Computed values

When the triclinic SrLa8Sc7O24(021) surface (space group P-1) is calculated with r2SCAN, the E_surf is 0.96 J/m2.
When trigonal Y9In3N2 (space group P-3m1) is calculated with r2SCAN, the K0 is 72 GPa.
We ran r2SCAN+rVV10 on rhombohedral Cd5SeS4 (space group R3m) and found that its heat of formation is -0.77 eV atom⁻¹.
When NbFe3Ni12 (space group P4/mmm) is calculated with r2SCAN (remark: the magnetic order is undecided), the net magnetic moment μ is 0.00 μB/atom.
We ran TASK on orthorhombic CaGaO(BO3) (space group Ccc2) and found that its theoretical difference between the minimum direct gap and the fundamental gap with the TASK functional is 0.08 eV.
When Ga in an interstitial position (Ga_i) in cubic In4GeSe4 (space group Pa-3) is calculated with a hydrogen-like model (on r2SCAN's band mass) (remark: a hydrogen-like estimate), the defect donor level below the conduction band edge is 0.01 eV.
We ran r2SCAN+rVV10 on the (105) surface of NaPb4Se5 (space group Immm) and found that its vacuum work function is 5.01 eV.
We ran r2SCAN on a neutral O vacancy in LuScO3 (space group P63cm) and found that its net magnetic moment of the vacancy supercell relative to the pristine supercell is 0.00 μB.
When H in an interstitial position (H_i) in rhombohedral Mg2Cu3Zn (space group R-3m) is calculated with r2SCAN, the H binding energy (one added atom) is -0.24 eV, the volume change on inserting one H atom is 3.1 Å³ and the net spin moment change of the simulation cell after inserting one hydrogen atom is 0.00 μB.
We ran PBEsol on the cubic Laves phase YIr2(110) surface and found that its vacuum work function is 4.27 eV.
We ran r2SCAN on orthorhombic La4Mg3Ag10 (space group Cmce) and found that its K0 is 65 GPa.
We ran r2SCAN on the orthorhombic Cu2MgSiS4(010) surface (space group Pmn2_1) and found that its E_surf is 0.27 J/m2.
When triclinic LaPTe4 (space group P-1) is calculated with rev-vdW-DF2, the net magnetic moment μ is 0.00 μB/atom.
We ran r2SCAN on Th2Au2Sn (space group P4/mbm) and found that its volume per atom is 25.6 A^3/atom.
When monoclinic Ba8IrO2 (space group C2/m) is calculated with r2SCAN+rVV10 (remark: the magnetic order is undecided), the largest site-resolved magnetic moment is 0.03 μB, the magnetization is 0.02 T and the abs((N_↑ − N_↓)/(N_↑ + N_↓)) at EF is 6 %.
We ran r2SCAN on tetragonal Li4IrO4 (space group I4/m) and found that its elastic shear modulus is 27 GPa and its elastic modulus is 72 GPa.